| compound | symmetry | system | theory | distance from the Sn atom to its nearest neighbour, Al (charge +1) [Å] | displacement of the Sn atom from the lattice site (charge +1) [Å] | distance from the Sn atom to its nearest neighbour, Al (charge 0) [Å] | displacement of the Sn atom from the lattice site (charge 0) [Å] |
|---|---|---|---|---|---|---|---|
| ordered In0.25Al0.75As | P-43m | tin on the arsenic site (SnAs), chemically ordered alloy | DD-RSH-CAM | 2.62 | 0.24 | 2.60 | 0.09 |